HfO2 on Si(001) with a nitrided SiO2 interfacial layer, Si dangling bond (backed by two Si and one O) (charge +1; 0.9 Å into the Si from the Si/SiO2 interface at the channel's upper face; nearest its centre are Si at 0.0 Å, O at 1.6 Å and Si at 2.3 Å) in a stack | PBEsol on HSE06 geometries (remark: atoms' shifts narrowly missed their lab check; one small model of the interface) | defect-induced Si 2p BE shift in the initial-state approximation (one atom, 0.0 Å from the defect center) 1.39 eV | defect-induced O 1s BE shift in the initial-state approximation (one atom, 1.6 Å from the defect center) 0.96 eV | defect-induced initial-state Si 2p binding-energy shift averaged over 2 atoms 2.3 Å from the defect center 0.64 eV | defect-induced Si 2p BE shift in the initial-state approximation (one atom, 3.0 Å from the defect center) 0.47 eV | defect-induced Si 2p BE shift in the initial-state approximation (one atom, 3.2 Å from the defect center) 0.51 eV | defect-induced Si 2p BE shift in the initial-state approximation (one atom, 3.4 Å from the defect center) 0.41 eV
hydroxylated monoclinic ZrO2(-111) with a bridging OH coverage of 4.5 per nm², in which 1.5 OH per nm² have been replaced by Br, reaction OH(surface) + 1/2 Br2(g) → Br(surface) + 1/2 O2(g) + 1/2 H2(g), in-plane supercell area: 1.33 nm2 | HSE06//r2SCAN+rVV10 (remark: not checked against measurements) | mean differential reaction energy over the range from zero to this coverage 1.35 eV
MgGa2 in P63/mmc, r²SCAN geometry | r2SCAN + spin-orbit coupling + Boltzmann transport with a constant mean free path (remark: the same calculation in r2SCAN missed its lab check) | ordinary RH (B ∥ a, B → 0, 295 K) -5.26 ×10⁻¹⁰ m³/C | initial slope dρ_H/dB of the ordinary Hall resistivity at 295 K for B ∥ c (negative if electron-like) -3.49 ×10⁻¹⁰ m³/C | low-field ordinary Hall constant at 295 K, averaged over field directions (positive if hole-like) -4.67 ×10⁻¹⁰ m³/C
low-density amorphous InGaZnO4 (5.53 g/cm³), Zn atom (bonded to 4 O and 1 H; to 3 O without the defect; 1.76 Å from the defect) at an O vacancy holding one H (charge +1; as H on metal; the missing O was bonded to 1 Ga and 2 Zn; nearest metals Zn at 2.1 Å, Ga at 2.2 Å, Zn at 2.5 Å, Zn at 3.3 Å and Ga at 3.8 Å) | DFT (r2SCAN) (remark: such values missed their lab check; a learned potential made the glass; includes a lasting rearrangement of the glass) | C_Q(⁶⁷Zn) 28.4 MHz | asymmetry parameter η of the electric field gradient tensor 0.40
amorphous In-Ga oxide (In:Ga = 1:1), O atom (neighbours Ga at 1.87 Å (which has 4 O), In at 2.15 Å (6 O), In at 2.19 Å (6 O); 3.26 Å from the defect) at an O vacancy (charge +2; the missing O was bonded to 1 In and 2 Ga; nearest metals Ga at 1.8 Å, In at 2.3 Å, Ga at 2.7 Å, Ga at 2.8 Å and In at 3.2 Å) | r2SCAN with a full core hole (remark: such values missed their lab check; a learned potential made the glass; includes a lasting rearrangement of the glass) | O K-edge NEXAFS onset shift referenced to the same atom without the defect -1.06 eV | O K-edge absorption centroid shift relative to the same atom without the defect 0.38 eV
gas-phase dissociative electron attachment e⁻ + MgH(OMe) → Mg(OMe)⁻ + H | B2GP-PLYP-D3(BJ)//ωB97X-D3(BJ) (remark: not checked against measurements) | thermodynamic energy threshold E_thr at 0 K 1.76 eV
gas-phase DEA reaction TeHCl + e⁻ → TeH + Cl⁻ | ωB97M-V//ωB97X-D3(BJ) (remark: not checked against measurements) | thermodynamic energy threshold E_thr at 0 K -1.12 eV
CH3NH* → CH2NH* + H* on Ni/Si-terminated NiSi(111) | harmonic transition-state theory on optB88-vdW//rev-vdW-DF2 (remark: the same calculation in rev-vdW-DF2 missed its lab check on barriers; the barrier may be too low, as DFT didn't follow the whole path) | log10(k1/s⁻¹), forward step, T = 200 °C 2.5 | log10(k1/s⁻¹), forward step, T = 300 °C 4.1 | log10(k1/s⁻¹), forward step, T = 400 °C 5.2 | log10(k_rev/s⁻¹) at 300 °C, per site at unit coverages 1.8
gaseous Co(OH), name: hydroxocobalt | ωB97M-V//ωB97X-D3(BJ) (remark: spin-contaminated) | anion relaxation energy (E_relaxed − E_neutral geometry) -0.06 eV
otherwise H-passivated Si(110) surface, reaction AlCl3(g) → AlCl2* + Cl* (dissociative adsorption) at two bonded surface atoms (bare Si and bare Si), 1.25 nm² simulation cell | r2SCAN+rVV10 (remark: the saddle covers only a later part of the step) | TS distance between the Al and Si atoms that become bonded 2.43 angstrom | TS distance between the Cl and Si atoms that become bonded 2.13 angstrom | d(Al–Cl) at the TS (bond cleaved) 3.16 angstrom | lower limit of the transition-state imaginary frequency 40 cm⁻¹
clean copper (111) surface, ordered monolayer of the sulfonic acid C18H38O3S (R-SO3H → RSO3* + ½ H2, R = octadecyl) | r2SCAN+rVV10 on rev-vdW-DF2 geometries (remark: not checked against measurements; a small difference, which magnifies errors) | ΔE_rxn per additional molecule for a coverage change from 3.64 to 4.55 nm⁻² (exothermic if negative) -3.1 eV | ΔE_rxn per additional molecule for a coverage change from 4.55 to 5.21 nm⁻² (exothermic if negative) -2.4 eV
elementary step *CH2CH → *C2H2 + *H on tetragonal-phase MoSi2(110) with mixed Mo/Si termination | RPBE//rev-vdW-DF2 (remark: not checked against measurements) | ΔE of reaction with adsorbates at infinite separation -0.26 eV